DFT results

indium selenide In₂Se (P6₃/mmc) by r2SCAN -> average DOS within approximately ±0.2 eV of the Fermi level 0.305 states/eV per atom